Computed values

compound & symmetry & system & functional & remark & result \\
\hline
fluorite-type barium fluoride & - & neutral Li at an interstitial site, supercell size: 24 atoms & DFT-PBE & doubtful & total magnetization of the cell 0.186 Bohr magnetons; maximum atom-resolved spin moment 0.004 Bohr magnetons \\
scandium chloride (ScCl3) & - & Te incorporated on the Cl sublattice in a sheet, 1-in-24 replacement & r²SCAN+D3(BJ) & - & total magnetization of the cell 1 Bohr magnetons; maximum atom-resolved spin moment 0.506 Bohr magnetons \\
stishovite (silica) & - & neutral Si vacancy, supercell size: 24 atoms & DFT-r2SCAN & doubtful & total magnetization of the cell 3.955 Bohr magnetons \\
In3PAsSb & P3m1 & S substituting for As (site 2 of 2), 25% S & DFT-PBEsol & doubtful & total magnetization of the cell 0.188 Bohr magnetons; maximum atom-resolved spin moment 0.043 Bohr magnetons \\
Ni4TiSiO8 & F-43m & Bi substituting for Ni, 1 in 8 & DFT-r2SCAN & - & total magnetization of the cell 13 Bohr magnetons; maximum atom-resolved spin moment 1.637 Bohr magnetons \\
ordered Cd0.5Mg0.5S & P3m1, #156 & neutral Cd vacancy, supercell size: 36 atoms & r²SCAN+D4 & - & total magnetization of the cell 2 Bohr magnetons; maximum atom-resolved spin moment 0.266 Bohr magnetons \\
TaNbO5 & Pm, #6 & N incorporated on the O sublattice (next to 2 Ta), 1-in-20 replacement & vdW-DF2 & - & total magnetization of the cell 1 Bohr magnetons; maximum atom-resolved spin moment 0.775 Bohr magnetons \\
Hf4SSe7 & P1 & Bi substituting for Se (site 5 of 7), 1 in 14 & PBE+D3(BJ) & doubtful: the moment doesn't fit the electron count, so bands are partly filled on this k-mesh & total magnetization of the cell 0.734 Bohr magnetons; maximum atom-resolved spin moment 0.159 Bohr magnetons \\
rock-salt barium telluride & Fm-3m, #225 & neutral H at an interstitial site, supercell size: 32 atoms & AM05 & - & total magnetization of the cell 1 Bohr magnetons; maximum atom-resolved spin moment 0.156 Bohr magnetons \\
YScSi2O7 & C2 & Sb substituting for Si, 1 in 6 & r²SCAN+D3(BJ)-ATM & - & total magnetization of the cell 1 Bohr magnetons; maximum atom-resolved spin moment 0.223 Bohr magnetons \\
ordered Mg0.75Zn0.25S & P-6m2, #187 & In incorporated on the Zn sublattice, 1-in-4 replacement & HSEsol & doubtful & total magnetization of the cell 0.500 Bohr magnetons; maximum atom-resolved spin moment 0.174 Bohr magnetons \\
Al5GaN6 & P31m & Cd substituting for Al (site 2 of 2), 20% Cd & RPBE & doubtful & total magnetization of the cell 0.987 Bohr magnetons \\
Na3BN2 & P2_1/c, #14 & neutral Na vacancy (4-fold site), supercell size: 24 atoms & DFT-PBE & - & total magnetization of the cell 1 Bohr magnetons; maximum atom-resolved spin moment 0.126 Bohr magnetons \\
In6SbAs2P3 & P31m, #157 & Fe incorporated on the In sublattice (next to 2 As, 1 P and 1 Sb), 1-in-18 replacement & DFT-HSE06 & - & total magnetization of the cell 5 Bohr magnetons; maximum atom-resolved spin moment 3.624 Bohr magnetons \\
Si6Ge5Sn & P3m1, #156 & neutral Ge vacancy (site 1 of 5), supercell size: 36 atoms & DFT-r2SCAN & doubtful: the moment doesn't fit the electron count, so bands are partly filled on this k-mesh & total magnetization of the cell 0.667 Bohr magnetons; maximum atom-resolved spin moment 0.068 Bohr magnetons \\
rutile HfO2 & P42/mnm & N substituting for O, 25% N & DFT-PBE & - & total magnetization of the cell 1 Bohr magnetons; maximum atom-resolved spin moment 0.518 Bohr magnetons \\
YSc2N3 & P-3m1, #164 & neutral Sc vacancy (site 2 of 3), supercell size: 36 atoms & optB86b-vdW & doubtful: the moment doesn't fit the electron count, so bands are partly filled on this k-mesh & total magnetization of the cell 1.952 Bohr magnetons; maximum atom-resolved spin moment 0.194 Bohr magnetons \\
ordered Mg0.5Zn0.5O & R-3m, #166 & N incorporated on the O sublattice (next to 3 Mg and 3 Zn), 1-in-16 replacement & DFT (LDA) & doubtful & total magnetization of the cell 0.989 Bohr magnetons \\
CrGaO3 & R3c, #161 & Ge incorporated on the Ga sublattice, doped with 12.5% germanium & DFT-r2SCAN & - & total magnetization of the cell 25 Bohr magnetons; maximum atom-resolved spin moment 3.078 Bohr magnetons \\
ThTi2O6 & C2/c & Mn substituting for Ti, 1 in 8 & DFT-r2SCAN & - & total magnetization of the cell 3 Bohr magnetons; maximum atom-resolved spin moment 2.470 Bohr magnetons \\
ordered Ga0.5Al0.5N & R3m, #160 & Pb incorporated on the Ga sublattice, 1-in-7 replacement & r²SCAN+D3(BJ) & - & total magnetization of the cell 0.926 Bohr magnetons; maximum atom-resolved spin moment 0.114 Bohr magnetons \\
ordered SnS0.5Se1.5 & P-3m1, #164 & Nb incorporated on the Sn sublattice (next to 6 Se), doped with 25% niobium & LDA (VWN) & doubtful & total magnetization of the cell 0.087 Bohr magnetons; maximum atom-resolved spin moment 0.053 Bohr magnetons \\
sodium lutetium sulfide (NaLuS2) & R-3m, #166 & Bi incorporated on the S sublattice, 1-in-14 replacement & DFT-r2SCAN & - & total magnetization of the cell 1 Bohr magnetons; maximum atom-resolved spin moment 0.326 Bohr magnetons \\
B12GeC2 & Cm, #8 & Si incorporated on the B sublattice (site 2 of 8), 1-in-24 replacement & DFT-PBE & doubtful & total magnetization of the cell 0.348 Bohr magnetons; maximum atom-resolved spin moment 0.150 Bohr magnetons \\